Within RPBE on r²SCAN+rVV10 geometries, single Mo atom on suspended pristine single-layer 1H-MoS2, 6% biaxial tension applied (remark: the same calculation in r2SCAN+rVV10 missed its lab check; may not be converged) is found to have an energy relative to the free atom (at the transition state for passing through) of -1.37 eV.

Within HSE06+rVV10 on r²SCAN+rVV10 geometries, one Sn adatom on free-standing monolayer 1H-MoS2 with a 21.8° pentagon/heptagon tilt grain boundary (S-S bonded) (remark: the same calculation in r2SCAN+rVV10 missed its lab check; the top is a crossing of two electronic states) is found to have an energy relative to the free atom (at the transition state for passing through) of -1.20 eV and an energy relative to an adatom on the pristine sheet (at the transition state for passing through) of -0.04 eV.

Within HSE06-D3(BJ) on r²SCAN+rVV10 geometries, one P atom on ML h-BN (freestanding, no defects) (remark: r2SCAN+rVV10 missed the one such barrier measured; bonds of the sheet break open; the guest pulls one of the sheet's atoms from its place; partly strain, at r2SCAN+rVV10's lattice constant) is found to have an energy relative to the free atom (at the transition state for passing through) of 5.79 eV.

single gallium adatom on suspended monolayer HfSe2 (1T polytype) without defects was studied in rev-vdW-DF2 on r²SCAN+rVV10 geometries (remark: the same calculation in r2SCAN+rVV10 missed its lab check; may not be converged), where its energy relative to the free atom (at the transition state for passing through) equals 1.03 eV.

Within HSE06+rVV10 on r²SCAN+rVV10 geometries, one K atom on free-standing pristine monolayer 1T-HfS2 (remark: the same calculation in r2SCAN+rVV10 missed its lab check; may not be converged) is found to have an energy relative to the free atom (at the transition state for passing through) of 4.42 eV.

Within rev-vdW-DF2 on r²SCAN+rVV10 geometries, one Ru atom on unsupported monolayer h-BN with a hole formed by removing one N and its three neighbours, its 6 rim atoms replaced with O (remark: the same calculation in r2SCAN+rVV10 missed its lab check; the top is a crossing of two electronic states) is found to have an energy relative to the free atom (at the transition state for passing through) of -0.02 eV and an energy relative to an adatom on the pristine sheet (at the transition state for passing through) of 1.14 eV.

one Zr atom on free-standing monolayer 1H-MoS2 with O in place of one S of the upper face was studied in RPBE on r²SCAN+rVV10 geometries (remark: the same calculation in r2SCAN+rVV10 missed its lab check), where its energy relative to the free atom (at the transition state for passing through) equals -0.36 eV and its energy relative to an adatom on the pristine sheet (at the transition state for passing through) equals 2.16 eV.

Within r²SCAN+rVV10, single Pb atom on a freestanding h-BN monolayer with a tetravacancy made by removing one boron atom and its three nearest neighbours (remark: this method missed its lab check; the path didn't fully converge) is found to have an energy relative to the free atom (at the transition state for passing through) of 2.04 eV, an energy relative to bulk Pb (at the transition state for passing through) of 5.14 eV and an energy relative to an adatom on the pristine sheet (at the transition state for passing through) of 2.57 eV.